r2SCAN predicts that an ordered substitutional alloy with Bi occupying 1/16 of the W sites in W (tungsten) [Im$\bar{3}$m, No. 229] (neutral W15Bi cell of symmetry Pm-3m, in tension along [100], other stresses relaxed) has a distance between the W-W neighbours that the load stretches most (at 12.5% tensile strain) of 3.757 Å, a distance between the W-W neighbours that the load stretches most (at 15% tensile strain) of 3.860 Å, a distance between the W-W neighbours that the load stretches most (at 17.5% tensile strain) of 3.963 Å and a distance between the W-W neighbours that the load stretches most (at 20% tensile strain) of 4.026 Å.